| Crystal | Symmetry | System | Theory | Remark | Result |
|---|---|---|---|---|---|
| methyl-terminated OSG (SiCOH) with Me/Si ≈ 0.67 (Si27C18O45H54 cell) | - | reaction Si-O + NH3 → Si-NH2 + H-O of one molecule with one Si-O bond, for cleavage of one 1.63 Å bond selected for a low transition-state energy, where the attacked Si has 4 O neighbors and the departing O has 2 Si neighbors, with an Si–O–Si angle of 126° | r2SCAN on r2SCAN+rVV10 geometries | not checked against measurements; the glass is a bond-switching model | energy of the molecule beside the bond before it reacts (relative to the free gas and the empty glass) -0.20 eV |
| the reaction Al(Me-amd)(CH3)* → Al(CH3)* + Me-amd* on Ru(10-15) | - | Me-amd: N,N'-dimethylacetamidinate | RPBE//rev-vdW-DF2 | no saddle, as the path falls straight to the products; the top lies below the separated reactants or products | energy of the proposed path's top above the adsorbed reactant -0.05 eV |
| amorphous InGaZnO4 with a surface OH density of 6.9 nm⁻² | - | surface O atom (bonded to In, and to Hf of the adsorbate; 0.2 Å above the adsorbate-free surface's top heavy atom) beside the adsorbed product of the step O-H* + O-HfCl3* → (O)2HfCl2* + HCl (earlier: HfCl4 binds at O-H and loses Cl as HCl), adsorbate coverage of 0.86 per nm² | r2SCAN on r2SCAN+rVV10 geometries | one small patch, and a learned potential made the glass; the surface is metastable, as it has a lower form; the product may have lower forms | Bader charge of O (ground state) -1.22 e; Bader charge of O (with the core hole, counting its charge) -0.73 e |
| an isolated pair of neutral He and I atoms | - | lowest electronic state found, head-on collision, by centre-of-mass energy | scalar-relativistic PBE0 | not checked against measurements | distance of closest approach (at 1 eV) 1.963 Å; distance of closest approach (at 3 eV) 1.628 Å; distance of closest approach (at 10 eV) 1.264 Å; distance of closest approach (at 30 eV) 0.969 Å; distance of closest approach (at 100 eV) 0.699 Å; distance of closest approach (at 300 eV) 0.4747 Å |
| Sc/F co-doped CaTiO3 perovskite (1 Sc replacing Ti and 1 F replacing O per 8 f.u.) | - | minimum-energy configuration among those sampled, fully optimized, P1 symmetry, a ≤ b ≤ c in pseudocubic notation, monodomain, clamped-cell response at 0 K | LDA | the same calculation in r2SCAN+rVV10 missed its lab check; functionals disagree on how polar it is; the cell is polar, so this may be a frozen ferroelectric's response; r2SCAN+rVV10 overestimates undoped CaTiO3's permittivity | permittivity between fields of ±1 MV/cm (along b) 131; polarization induced by 1 MV/cm (along b, in the stiffer sense) 11.02 μC/cm²; energy density stored at 1 MV/cm (along b, in the stiffer sense) 4.55 J/cm³; polarization induced by 1 MV/cm (along b, in the softer sense) 12.00 μC/cm²; energy density stored at 1 MV/cm (along b, in the softer sense) 4.78 J/cm³ |
| amorphous gallium zinc oxide with an atomic Ga:Zn ratio of 1:5 | - | Zn atom (neighbours O at 1.87 and 1.89 Å; nearest metal Zn at 2.64 Å; 1.74 Å from the defect) with the most spin in its sphere at an O vacancy (charge +1; the missing O was bonded to 4 Zn; nearest metals Zn at 1.7 Å, Zn at 1.9 Å, Zn at 2.1 Å, Zn at 2.5 Å and Zn at 3.4 Å) | LAK on r2SCAN geometries | a learned potential made the glass; this form is never the stable one in HSE06 | net s spin on the atom (in its PAW sphere) 0.050 electrons; net p spin on the atom (in its PAW sphere) 0.063 electrons; net d spin on the atom (in its PAW sphere) 0.014 electrons |
| substrate-free Hf0.5Zr0.5O2 film 8 cation layers thick, cut parallel to the (112) plane of the tetragonal P42/nmc crystal | - | indexed using lattice parameters 3.6, 3.6 and 5.2 Å, Hf planes alternating with Zr planes, 3 O-to-NH exchange(s) per 37 Å² on each of the two surfaces | one-shot HSE06 on r2SCAN+rVV10 orbitals and geometries | not checked against measurements | surface energy (mean of both faces, relative to the crystal and free NH3 and H2O at 0 K) 2.6 J/m2; energy relative to the bulk monoclinic (P21/c) phase and free NH3 and H2O at 0 K 882.0 meV per cation; energy of the crystal that it was cut from relative to the bulk monoclinic (P21/c) phase 125.9 meV per cation |
| N-doped 4H-SiC (P6₃mc, 1.0×10²¹ cm⁻³, 2.08% of C sites substituted) | - | neutral impurity under periodic boundary conditions, cubic-like (k) site surrounded by 4 Si, site-symmetry group 3m, cell held at the undoped r2SCAN lattice, without spin-orbit coupling | LAK on r2SCAN geometries | the same calculation in HSE06 missed its lab check; another form is close in energy, and other methods may prefer it | calculated change in the band gap on doping (between the host-like band edges) -0.055 eV |
| substrate-free HfO2 film 6 cation layers thick, cut parallel to the (110) plane of the tetragonal P42/nmc crystal | - | indexed with a = 3.6 Å, b = 3.6 Å, c = 5.2 Å, 1 × (O → 2 Cl) per 26 Å² surface cell on each side | r2SCAN+rVV10 | not checked against measurements; the film left that phase as it relaxed, and what it became depends on the search; the k-mesh can miss a band edge | ionisation energy (mean of both faces) 8.32 eV; electron affinity (mean of both faces) 4.81 eV; calculated band gap (counting any surface states) 3.5 eV |
| hydroxylated (111) surface of bixbyite In2O3 with a bridging OH density of 3.4 nm⁻² | - | band of the bend of OH bonded to two In (one mode per cell) at the reacting site before the step O-H* + HfCl4 → O-HfCl3* + HCl, lateral cell size 1.8 nm² | r2SCAN+rVV10 | not checked against measurements | infrared intensity (per cell, field normal to the surface) 0.2 km/mol |
| pair of neutral Na and K atoms in vacuum | - | lowest state found, repulsive part of V(R), classical collision of moving K with stationary Na, lab-frame projectile energy | scalar-relativistic r2SCAN | not checked against measurements | nuclear stopping cross section (at 270 eV) 370 eV Å²; nuclear stopping cross section (at 810 eV) 561 eV Å²; nuclear stopping cross section (at 2701 eV) 859 eV Å²; nuclear stopping cross section (at 8102 eV) 1050 eV Å² |
| reaction Ir(C2H4)(acac)* → Ir(acac)* + C2H4* on Ir(211) | - | acac: acetylacetonate | r2SCAN+rVV10//rev-vdW-DF2 | the same calculation in rev-vdW-DF2 missed its lab check; DFT didn't follow the whole path | activation barrier from the adsorbed reactant 0.25 eV |
| Zr(BH4)4(s) | - | P-43m phase, molecular solid, 1 formula unit in each primitive cell | rev-vdW-DF2 | the crystal has an imaginary mode | density 1.283 g/cm³; lattice constant 5.797 Å |
| tantalum interstitial in amorphous Ta50Si20N30 | - | initial guess: largest voids, structure relaxed, mean across sites | RPBE on r2SCAN geometries | the same calculation in r2SCAN missed its lab check; a learned potential made the glass; other atoms move most in some hops; some hops don't start from their lowest state; single hops understate the barrier to diffusion | barrier of the easiest single hop 1.70 eV; solution energy at the easiest hop's saddle (against bulk Ta) 1.79 eV |
| CH3NCH2* decomposition to CH3NCH* + H* over Mo/N-terminated β-Mo2N(001) | - | - | rev-vdW-DF2 | not checked against measurements | reaction energy (each species adsorbed separately) -0.07 eV |
| the reactant complex of the gas-phase oxidative addition Ru(dmbd)(CO)2 + CH3OH → RuH(CH3O)(dmbd)(CO)2 | - | singlet; dmbd: 2,3-dimethylbutadiene | PBE0-D3(BJ)//ωB97X-D3(BJ) | not checked against measurements | enthalpy at 298 K relative to the separated reactants -62.8 kJ/mol |
| CoSi2 | Fm-3m | cubic fluorite, shear plane (001), shear direction [110], all other σ_ij = 0 | r2SCAN | the structure may change to another form before the highest stress; past the first instability in r2SCAN | volume change (at 14.9% shear strain) 0.7 %; volume change (at 15.8% shear strain) 0.9 %; volume change (at 17.5% shear strain) 1.0 %; volume change (at 21% shear strain) 1.4 %; volume change (at 24.5% shear strain) 1.9 %; volume change (at 28% shear strain) 2.5 % |
| F on O's site in amorphous In-Ga-Zn oxide (In:Ga:Zn = 2:2:1) | - | at an O site originally bonded to Ga at 1.86 Å, In at 2.09 Å, In at 2.23 Å, Fermi level at the conduction band minimum, against ½F2 and ½O2 | HISS | a learned potential made the glass; not checked against measurements; one site in one model | formation energy (charge +1) -0.73 eV; formation energy (charge -1) 0.18 eV |
| amorphous Si3N4 with 4.3 NH2 and 4.3 NH per 100 Å² of surface | - | reaction N-H* + Ru(tmm)(CO)3 → N-Ru(CO)3(tmm·H)* (Ru(tmm)(CO)3 = tricarbonyl(trimethylenemethane)ruthenium) at a full inhibitor layer of CF3COOH (bound by CF3COOH + NH2* → C2O2F3* + NH3; 3.4 per nm²), lateral cell area: 1.16 nm² | r2SCAN+rVV10 | not checked against measurements; from a constrained structure, not a true saddle; its edge-sharing tetrahedra may be unusually reactive; one patch of a glass that a learned potential made; the slab has a lower form; the true top may be higher | transition-state energy (relative to the separated reactants) 1.50 eV; activation barrier (from the adsorbed state) 2.10 eV; shift of the transition-state energy by the inhibitor (inhibited less uninhibited surface, each at its best site) 1.12 eV |
| Nb2CAs MAX phase | P63/mmc | r2SCAN structure | LAK | - | mean Fermi velocity 6.81 ×10⁵ m/s |
| a-SiCN:H with 21 at.% H (modeled as Si46N32C26H28) | - | reaction Si-C + H2O → Si-OH + H-C of one molecule with one Si-C bond, attack on Si bonded to 2 N and 2 C, cleaving one 1.91 Å bond to C that carries 1 H and 3 Si, at 84°, 114° and 122° to that bond, site chosen for low product energy | r2SCAN+rVV10 | not checked against measurements; the glass is a bond-switching model; this glass's gap and easiest reactions may be those of defects | energy of the molecule beside the bond before it reacts (relative to the free gas and the empty glass) -0.70 eV |
| OH⁻-mediated Ge–Si bond breaking with N(CH3)4⁺ participation in the SiGe model compound GeH2(SiH3)-SiH3 in water | - | 3 more waters included explicitly, 1 mol dm⁻³ etchant with its components already associated, proceeds directly with no adduct | ωB97M-V/SMD//B3LYP-D4 | this method missed its lab check | electronic energy of the reactant complex relative to the separated reactants -28.6 kJ/mol; electronic energy of the intermediate relative to the separated reactants (with the bond broken and a new group on the center) 43.7 kJ/mol; electronic energy of the second transition state relative to the separated reactants (H transfer) 68.6 kJ/mol; electronic energy of the product complex relative to the separated reactants -23.5 kJ/mol |
| a 3-atom Cu cluster on Si(110), with one H on each top Si atom | - | lowest heaped or upright form | r2SCAN+rVV10 | - | shortest Cu-Cu distance within the cluster 2.29 Å; shortest distance to a surface H atom 1.58 Å; net Bader charge on the cluster 0.08 e; net Hirshfeld spin moment on the cluster 0.4 μB; adhesion energy against the free cluster frozen in this shape (positive if bound) 2.59 eV |
| electron-impact fragmentation of TaO2(OH) gas into the cation TaO(OH)⁺ and the atomic anion O⁻ | - | - | CCSD(T)//ωB97X-D3(BJ) | not checked against measurements | thermochemical threshold energy at 0 K 12.83 eV |
| gaseous PtCl2(CO)⁻ | - | doublet, anion of: carbonyldichloroplatinum | ωB97X-D3(BJ) | - | shortest Pt-Cl distance (center to ligand) 2.322 Å; longest Pt-Cl distance (center to ligand) 2.422 Å; Pt-C distance 1.826 Å; smallest C-Pt-Cl angle 94 degrees; largest C-Pt-Cl angle 165 degrees; Cl-Pt-Cl angle 102 degrees |
| free-standing (-101) slab of monoclinic (P21/c) ZrO2 with 8 cation layers | - | with 1 adsorbed HF per face in a 35 Å² surface unit cell | one-shot HSE06 on r2SCAN+rVV10 orbitals and geometries | not checked against measurements | surface energy (mean of both faces, relative to the crystal and free HF at 0 K) 0.3 J/m2; energy relative to the bulk monoclinic (P21/c) phase and free HF at 0 K 77.3 meV per cation; energy change from the bare film (per HF taken up, negative if favorable) -2.401 eV |
| amorphous InGaZnO_x (In/Ga/Zn molar ratio 2/1/1) | - | O atom (of a hydroxyl; neighbours Zn at 2.02 Å (which has 4 O), Zn at 2.09 Å (5 O), In at 2.17 Å (6 O); H at 0.996 Å; 1.0 Å from the defect) at interstitial H (charge +1; as a hydroxyl; nearest metals Zn at 2.4 Å, In at 2.6 Å, Zn at 2.6 Å, Ga at 2.7 Å and In at 2.8 Å), broadened by 1 eV, energy scale aligned to the experimental peak of ZnO | LAK with a full core hole on r2SCAN geometries | not checked against measurements; a learned potential made the glass; includes a lasting rearrangement of the glass | peak cross-section of the O K-edge absorption (1st of 2 peaks) 0.86 Mb; peak cross-section of the O K-edge absorption (2nd of 2 peaks) 1.35 Mb |
| Hacac adsorbed on Al/Sc-terminated Al3Sc(111) | - | Hacac: acetylacetone (enol) | detailed balance with unit sticking on rev-vdW-DF2 | this method missed its lab check on binding energies | log10 of the desorption rate constant in s⁻¹ (200 °C) 1.4; log10 of the desorption rate constant in s⁻¹ (300 °C) 4.4; log10 of the desorption rate constant in s⁻¹ (400 °C) 6.4 |
| orthorhombic (Pca2_1) Hf0.5Zr0.5O2(001) ferroelectric capacitor with Mo(110) electrodes at zero bias | - | 8 cation planes thick, ordered alloy, bcc Mo strained to fit the film, abrupt single-domain model, polarization counted from cubic fluorite, with 1/2 O removed and 1/2 F added for each outermost cation at its top interface, at the top electrode | r2SCAN+rVV10 | this method missed its lab check; includes any change in the interface's bonding | change in the electron barrier on polarization switching (pointing away from the electrode minus toward it) 0.03 eV; change in the electron barrier on polarization switching (pointing away from the electrode minus toward it, scaled to a thick film) 0.03 eV; effective screening length 0.003 Å |
| amorphous In-Zn oxide (In:Zn = 1:3) | - | O atom (bonded to 1 In and 4 Zn; 2.82 Å from the defect) at an O vacancy holding one H (charge -1; as H on metal; the missing O was bonded to 2 In and 2 Zn; nearest metals Zn at 1.8 Å, In at 2.0 Å, In at 2.3 Å, Zn at 2.4 Å and Zn at 3.3 Å) | r2SCAN | such values missed their lab check; a learned potential made the glass; it may ionize in a larger cell; metals trap two of the electrons, and in HSE06 such forms are almost never as stable as charge +1 | quadrupole coupling C_Q of ¹⁷O 1.74 MHz; field-gradient asymmetry η 0.85 |
| TiCl4 over fluorinated c-Y2O3(111) (bixbyite, 9.3 F per nm²) | - | coverage 0.52 × 10¹⁴ cm⁻², molecular state | HSE06-D3//r2SCAN+rVV10 | not checked against measurements; one of several forms of this termination | adsorption energy (negative if bound) -2.72 eV |
| Zn segregated to the Σ3(110) twist grain boundary of bcc Mo | - | lowest-energy site, one solute atom per 0.84 nm² | r2SCAN | - | shortest Zn-Mo distance from the solute 2.69 Å; Bader charge of the Zn solute -0.20 e; Voronoi volume of the Zn solute 15.8 Å³ |